First-principles data

Substitutional Si on the B site (Si$_{\mathrm{B}}$) in cubic boron nitride (charge +1) was studied in HSE06, where its silicon–nitrogen distance for the 4 closest nitrogen neighbors equals 1.68 Å and its Si–N bond-stretching force constant (4 nearest N neighbours) equals 25.4 eV/Å².